First-principles data

Task: estimate the HSE06-D3(BJ)//r²SCAN+rVV10 result for Mo(C6H6)2 adsorbed on a full inhibitor layer of (dimethylamino)trimethylsilane (bound by SiMe3(NMe2) + H* → SiC3H9* + C2H7N; 2.8 per nm²), less one molecule per cell, on amorphous SiO2 with 4.1 OH per nm² (1.45 nm² cell) (remark: not checked against measurements; a structure isn't fully relaxed; one patch of a glass that a learned potential made; the slab has a lower form).
Answer: adsorption energy for molecular (undissociated) adsorption, negative if favourable -0.79 eV